Calculations on ZrCs$_2$ClBr$_5$ (I4mm) with PBEsol yield a bulk modulus B of 11 GPa.
Calculations on SnZn$_2$SiP$_4$ (I$\bar{4}$) with LDA yield a bulk modulus B of 89 GPa.
With r²SCAN, we obtain for NiPt$_2$W$_3$ (P4/mmm) a bulk modulus B of 308 GPa.
Calculations on ZnFe2Se4 (C2/m) with PBEsol yield a bulk modulus B of 79 GPa.
Calculations on CdZn$_4$Lu$_6$Si (Cmmm) with PET-MAD-S 1.6 (machine-learned potential) yield a bulk modulus B of 67 GPa.
With PBEsol, we obtain for Sc$_4$CPb$_2$ (I4/mmm) a bulk modulus B of 80 GPa.
Calculations on ZnAuLaCa (F$\bar{4}$3m) with PBEsol yield a bulk modulus B of 59 GPa.
With HSEsol, we obtain for Al$_2$Ga$_3$Hf$_3$ (Pmmm) a bulk modulus B of 118 GPa.
With r²SCAN, we obtain for ordered HfGa$_{0.75}$Al$_{0.25}$ (Pmm2) a bulk modulus B of 128 GPa.
With PET-OMat-S (machine-learned potential), we obtain for Al$_8$CoTa$_2$Ti (Pmm2) a bulk modulus B of 122 GPa.
Calculations on TaNbRu3 (Cmmm) with PET-MAD-S 1.6 (machine-learned potential) yield a bulk modulus B of 202 GPa.
With r²SCAN, we obtain for Mo$_3$Si$_2$ (P4/mbm) a bulk modulus B of 243 GPa.
Calculations on ordered BaSe$_{0.8}$Te$_{0.2}$ (I4/m) (on the lattice of Sr5Se4Te) with PBEsol yield a bulk modulus B of 73 GPa.
With PBEsol, we obtain for V6Cr5Tl (Immm) a bulk modulus B of 213 GPa.
With r²SCAN, we obtain for ordered In$_{0.5}$Sc$_{0.5}$N (P$\bar{3}$m1) a bulk modulus B of 160 GPa.
Calculations on Ga3AlBP5 (R3m) with GFN1-xTB (tight binding) yield a bulk modulus B of 80 GPa.